DFT results

intermetallic CaAu₂Cd(110) slab (Fm-3m), 7.3 Å film
functional: AM05
work function φ: 3.1 eV